Calculated properties

Task: estimate the r2SCAN with a full core hole result for an O atom (neighbours Ga at 1.88 Å (which has 4 O), Zn at 1.98 Å (4 O), Zn at 2.04 Å (4 O), In at 2.48 Å (6 O)) in amorphous 1:2:1 indium-gallium-zinc oxide (defect-free, quenched sample 6, 1 eV broadening, energy scale calibrated to ZnO's measured peak) (remark: such values missed their lab check; a learned potential made the glass).
Answer: oxygen K-edge photoabsorption onset (defined by σ reaching 0.25 Mb) 532.33 eV, spectral centroid Ec of the oxygen K-edge absorption in the range 528 to 548 eV 538.25 eV and O K-edge NEXAFS peak energy (sole peak) 534.7 eV

Q: What does r2SCAN with a full core hole give for an O atom (neighbours Zn at 1.94 Å (which has 4 O), Zn at 1.96 Å (4 O), In at 2.09 Å (6 O), In at 2.29 Å (5 O)) in amorphous In-Ga-Zn oxide (In:Ga:Zn = 3:1:1) (defect-free, quenched sample 6, 1 eV broadening, energy scale calibrated to ZnO's measured peak) (remark: such values missed their lab check; a learned potential made the glass)?
A: The oxygen K-edge photoabsorption onset (defined by σ reaching 0.25 Mb) is 531.79 eV, the spectral centroid Ec of the oxygen K-edge absorption in the range 528 to 548 eV is 538.63 eV, the position of the 1st of 4 absorption peaks at the O K edge is 534.3 eV, the energy of the 2nd of 4 maxima in the oxygen K-edge X-ray absorption spectrum is 537.9 eV, the photon energy at the 3rd of 4 O K-edge absorption maxima is 542.4 eV and the O K-edge XANES peak energy (peak 4 of 4) is 545.0 eV.

Q: What does r2SCAN with half a core hole give for an O atom (neighbours Ga at 1.85 Å (which has 4 O), Zn at 1.93 Å (4 O), Zn at 1.93 Å (4 O)) in amorphous Ga-Zn mixed oxide with a molar Ga-to-Zn ratio of 1:5 (defect-free, quenched sample 4, 1 eV broadening, energy scale calibrated to ZnO's measured peak) (remark: such values missed their lab check; a learned potential made the glass)?
A: The oxygen K-edge photoabsorption onset (defined by σ reaching 0.25 Mb) is 531.94 eV, the spectral centroid Ec of the oxygen K-edge absorption in the range 528 to 548 eV is 538.88 eV and the O K-edge NEXAFS peak energy (sole peak) is 538.1 eV.

Task: estimate the r2SCAN with half a core hole result for an O atom (neighbours Ga at 1.81 Å (which has 4 O), In at 2.09 Å (6 O), In at 2.13 Å (5 O)) in amorphous In-Ga mixed oxide with a molar In-to-Ga ratio of 3:1 (defect-free, quenched sample 6, 1 eV broadening, energy scale calibrated to ZnO's measured peak) (remark: such values missed their lab check; a learned potential made the glass).
Answer: oxygen K-edge photoabsorption onset (defined by σ reaching 0.25 Mb) 532.26 eV, spectral centroid Ec of the oxygen K-edge absorption in the range 528 to 548 eV 539.09 eV, position of the 1st of 5 absorption peaks at the O K edge 534.1 eV, energy of the 2nd of 5 maxima in the oxygen K-edge X-ray absorption spectrum 536.8 eV, photon energy at the 3rd of 5 O K-edge absorption maxima 539.6 eV and O K-edge XANES peak energy (peak 4 of 5) 542.2 eV

Q: What does r2SCAN with a full core hole give for an O atom (neighbours Ga at 1.90 Å (which has 3 O), In at 2.15 Å (6 O), In at 2.20 Å (5 O); 3.25 Å from the defect) at an O vacancy (charge 0; the missing O was bonded to 2 Ga and 1 Zn; nearest metals Ga at 1.6 Å, Ga at 1.7 Å, Zn at 2.7 Å, Ga at 3.4 Å and Zn at 3.5 Å) in amorphous 2:3:1 indium-gallium-zinc oxide (1 eV broadening, energy scale calibrated to ZnO's measured peak) (remark: such values missed their lab check; a learned potential made the glass)?
A: The oxygen K-edge photoabsorption onset (defined by σ reaching 0.25 Mb) is 531.41 eV, the spectral centroid Ec of the oxygen K-edge absorption in the range 528 to 548 eV is 538.21 eV, the position of the 1st of 3 absorption peaks at the O K edge is 533.4 eV, the energy of the 2nd of 3 maxima in the oxygen K-edge X-ray absorption spectrum is 536.2 eV and the photon energy at the 3rd of 3 O K-edge absorption maxima is 542.6 eV.

Task: estimate the LAK with a full core hole on r2SCAN geometries result for an O atom (neighbours In at 2.11 Å (which has 6 O), Zn at 2.14 Å (5 O), In at 2.15 Å (5 O), In at 2.20 Å (6 O)) in amorphous In-Zn mixed oxide with a molar In-to-Zn ratio of 5:1 (defect-free, quenched sample 4, 1 eV broadening, energy scale calibrated to ZnO's measured peak) (remark: such values missed their lab check; a learned potential made the glass).
Answer: oxygen K-edge photoabsorption onset (defined by σ reaching 0.25 Mb) 531.81 eV, spectral centroid Ec of the oxygen K-edge absorption in the range 528 to 548 eV 538.29 eV, position of the 1st of 3 absorption peaks at the O K edge 533.6 eV, energy of the 2nd of 3 maxima in the oxygen K-edge X-ray absorption spectrum 537.7 eV and photon energy at the 3rd of 3 O K-edge absorption maxima 539.4 eV

Task: estimate the r2SCAN with half a core hole result for an O atom (neighbours Ga at 1.86 Å (which has 4 O), In at 2.16 Å (6 O), In at 2.16 Å (6 O)) in amorphous In-Ga oxide (In:Ga = 2:1) (defect-free, quenched sample 1, rearranged to a lower form, 1 eV broadening, energy scale calibrated to ZnO's measured peak) (remark: such values missed their lab check; a learned potential made the glass).
Answer: oxygen K-edge photoabsorption onset (defined by σ reaching 0.25 Mb) 531.38 eV, spectral centroid Ec of the oxygen K-edge absorption in the range 528 to 548 eV 538.93 eV, position of the 1st of 5 absorption peaks at the O K edge 533.2 eV, energy of the 2nd of 5 maxima in the oxygen K-edge X-ray absorption spectrum 536.0 eV, photon energy at the 3rd of 5 O K-edge absorption maxima 538.2 eV and O K-edge XANES peak energy (peak 4 of 5) 543.4 eV

Task: estimate the LAK with a full core hole on r2SCAN geometries result for an O atom (neighbours Ga at 1.91 Å (which has 5 O), Zn at 2.01 Å (4 O), Zn at 2.03 Å (4 O), Zn at 2.19 Å (5 O)) in low-density a-InGaZnO₄ (ρ = 5.53 g/cm³) (defect-free, quenched sample 5, 1 eV broadening, energy scale calibrated to ZnO's measured peak) (remark: such values missed their lab check; a learned potential made the glass).
Answer: oxygen K-edge photoabsorption onset (defined by σ reaching 0.25 Mb) 532.04 eV, spectral centroid Ec of the oxygen K-edge absorption in the range 528 to 548 eV 538.40 eV, position of the 1st of 5 absorption peaks at the O K edge 534.4 eV, energy of the 2nd of 5 maxima in the oxygen K-edge X-ray absorption spectrum 537.0 eV, photon energy at the 3rd of 5 O K-edge absorption maxima 540.5 eV and O K-edge XANES peak energy (peak 4 of 5) 545.0 eV

Q: What does r2SCAN with a full core hole give for an O atom (neighbours Zn at 1.88 Å (which has 4 O), Zn at 1.90 Å (4 O), Zn at 1.94 Å (4 O)) in amorphous In-Zn oxide (In:Zn = 1:5) (defect-free, quenched sample 6, 1 eV broadening, energy scale calibrated to ZnO's measured peak) (remark: such values missed their lab check; a learned potential made the glass)?
A: The oxygen K-edge photoabsorption onset (defined by σ reaching 0.25 Mb) is 531.53 eV, the spectral centroid Ec of the oxygen K-edge absorption in the range 528 to 548 eV is 538.53 eV, the position of the 1st of 3 absorption peaks at the O K edge is 534.7 eV, the energy of the 2nd of 3 maxima in the oxygen K-edge X-ray absorption spectrum is 537.6 eV and the photon energy at the 3rd of 3 O K-edge absorption maxima is 540.2 eV.

Q: What does LAK with a full core hole on r2SCAN geometries give for an O atom (neighbours Ga at 1.84 Å (which has 4 O), Ga at 1.87 Å (5 O), Ga at 2.06 Å (5 O)) in amorphous Ga₂O₃ (a-Ga₂O₃) (defect-free, quenched sample 7, 1 eV broadening, energy scale calibrated to ZnO's measured peak) (remark: such values missed their lab check; a learned potential made the glass)?
A: The oxygen K-edge photoabsorption onset (defined by σ reaching 0.25 Mb) is 532.52 eV, the spectral centroid Ec of the oxygen K-edge absorption in the range 528 to 548 eV is 538.80 eV, the position of the 1st of 3 absorption peaks at the O K edge is 535.7 eV, the energy of the 2nd of 3 maxima in the oxygen K-edge X-ray absorption spectrum is 537.7 eV and the photon energy at the 3rd of 3 O K-edge absorption maxima is 539.1 eV.

Q: What does r2SCAN with half a core hole give for an O atom (neighbours Zn at 1.94 Å (which has 3 O), Ga at 1.95 Å (4 O), Zn at 2.02 Å (4 O), Zn at 2.14 Å (5 O); 3.47 Å from the defect) at an O vacancy (charge +2; the missing O was bonded to 1 Ga and 3 Zn; nearest metals Zn at 2.3 Å, Zn at 2.4 Å, Zn at 2.7 Å, Ga at 3.0 Å and Ga at 3.5 Å) in amorphous Ga-Zn oxide (Ga:Zn = 1:2) (1 eV broadening, energy scale calibrated to ZnO's measured peak) (remark: such values missed their lab check; a learned potential made the glass)?
A: The oxygen K-edge photoabsorption onset (defined by σ reaching 0.25 Mb) is 532.09 eV, the spectral centroid Ec of the oxygen K-edge absorption in the range 528 to 548 eV is 538.85 eV, the position of the 1st of 4 absorption peaks at the O K edge is 533.9 eV, the energy of the 2nd of 4 maxima in the oxygen K-edge X-ray absorption spectrum is 536.1 eV, the photon energy at the 3rd of 4 O K-edge absorption maxima is 537.9 eV and the O K-edge XANES peak energy (peak 4 of 4) is 545.6 eV.

Q: What does r2SCAN with half a core hole give for an O atom (neighbours Ga at 1.84 Å (which has 4 O), Zn at 2.00 Å (4 O), In at 2.25 Å (6 O)) in amorphous 3:1:2 indium-gallium-zinc oxide (defect-free, quenched sample 5, 1 eV broadening, energy scale calibrated to ZnO's measured peak) (remark: such values missed their lab check; a learned potential made the glass)?
A: The oxygen K-edge photoabsorption onset (defined by σ reaching 0.25 Mb) is 531.91 eV, the spectral centroid Ec of the oxygen K-edge absorption in the range 528 to 548 eV is 538.55 eV, the position of the 1st of 2 absorption peaks at the O K edge is 535.0 eV and the energy of the 2nd of 2 maxima in the oxygen K-edge X-ray absorption spectrum is 537.5 eV.